| compound | system | functional | remark | ε(+1/0) above the valence band of orthorhombic-phase HfO2 [eV] | ε(0/-1) above the valence band of orthorhombic-phase HfO2 [eV] |
|---|---|---|---|---|---|
| near-interface V_O–H defect in the o-HfO2(100)/a-SiO2 stack | 0.7 Å into the orthorhombic HfO2 from interface 1 | HISS | one site in one model; a metastable level in HSE06; the same calculation in HSE06 missed its lab check | 6.37 | 6.22 |